Computed values

Within DD-r2SCAN, the H_i–v_O complex in ordered Hf0.5Zr0.5O2 (Pc) (O site, CN = 2 Hf + 2 Zr, ⟨d⟩ = 2.19 Å, M = 1 μB (q = 0) and 0 μB (q = -1), metastable geometry for q = 0) (remark: one charge is never the lowest (negative U); one vibration describes it poorly; from an extrapolated curve; such barriers missed their lab check, and real ones can be far lower) is found to have a classical activation energy for electron capture at charge 0, from the CC diagram of 0.01 eV.

The Mg_In defect in bixbyite In2O3 (Ia-3) (In site with 6 O ligands, mean bond length 2.19 Å, net spin moment 2 μB when the charge is +1 and 1 μB when it is 0) was studied in DD-r2SCAN (remark: the same atoms are lower as another defect; such barriers missed their lab check, and real ones can be far lower), where its classical activation energy for electron capture at charge +1, from the CC diagram equals 0.55 eV.

Within DD-r2SCAN, interstitial C in monoclinic ZrO2 (P21/c) (net spin 1 μB at charge -1 and 0 μB at charge -2, in a metastable form at charge -1) (remark: one charge is never the lowest (negative U); the host also self-traps holes; from an extrapolated curve; such barriers missed their lab check, and real ones can be far lower) is found to have an E_b,p (classical, CC diagram, q = -2 before capture) of 1.80 eV.

The Mg_Si–C_Si complex in 4H-SiC (hk configuration on the Si sublattice, M = 2 μB (q = 0) and 1 μB (q = -1), metastable geometry in the -1 charge state) was studied in HSE06 (remark: the spin is unsure; from an extrapolated curve; such barriers missed their lab check, and real ones can be far lower), where its classical activation energy for electron capture at charge 0, from the CC diagram equals 2.16 eV and its E_b,p (classical, CC diagram, q = -1 before capture) equals 0.25 eV.